perturbation theory (r²SCAN) predicts that beryllium hydride (space group No. 136) (temperature: 300, bands: hse06, carriers: electrons, doping: 19) has a high-frequency dielectric constant ε$_{∞}$ used in the AMSET calculation of 5.5.

perturbation theory (r²SCAN) predicts that As1 Cd2 I3 Zn1 (space group No. 6) has a high-frequency dielectric constant ε$_{∞}$ used in the AMSET calculation of 5.4.

perturbation theory (r²SCAN) predicts that Bi1 S4 Tl1 (space group No. 54) (temperature: 900, bands: hse06, carriers: electrons, doping: 19) has a high-frequency dielectric constant ε$_{∞}$ used in the AMSET calculation of 10.9.

perturbation theory (r²SCAN) predicts that Hf1 Ru2 Si1 (space group No. 225) (temperature: 900, bands: hse06, carriers: electrons, doping: 19) has a high-frequency dielectric constant ε$_{∞}$ used in the AMSET calculation of 26.5.

perturbation theory (r²SCAN) predicts that Mg2 Sb3 Sr2 (space group No. 12) has a high-frequency dielectric constant ε$_{∞}$ used in the AMSET calculation of 9.7.

perturbation theory (r²SCAN) gives Cu1 Hf1 In1 S3 (space group No. 63) (temperature: 900, bands: hse06, carriers: electrons, doping: 19) a high-frequency dielectric constant ε$_{∞}$ used in the AMSET calculation of 10.2.

perturbation theory (r²SCAN) gives pyrite-type ZnSe2 (space group Pa-3) (temperature: 900, bands: hse06, carriers: electrons, doping: 19) a high-frequency dielectric constant ε$_{∞}$ used in the AMSET calculation of 10.2.

perturbation theory (r²SCAN) predicts that Ba1 Cu1 S3 Sc1 (space group No. 63) has a high-frequency dielectric constant ε$_{∞}$ used in the AMSET calculation of 6.9.

perturbation theory (r²SCAN) predicts that TlCuHfSe3 (space group Cmcm) (temperature: 600, bands: hse06, carriers: electrons, doping: 19) has a high-frequency dielectric constant ε$_{∞}$ used in the AMSET calculation of 10.8.

perturbation theory (r²SCAN) gives Sc3InS6 (space group R3) a high-frequency dielectric constant ε$_{∞}$ used in the AMSET calculation of 7.6.

perturbation theory (r²SCAN) predicts that ilmenite-type CuVO3 (space group R-3) has a high-frequency dielectric constant ε$_{∞}$ used in the AMSET calculation of 17.6.

perturbation theory (r²SCAN) predicts that Cu1 Ir1 Li1 Rh1 Sn2 Zr2 (space group No. 160) (temperature: 600, bands: hse06, carriers: holes, doping: 19) has a high-frequency dielectric constant ε$_{∞}$ used in the AMSET calculation of 21.4.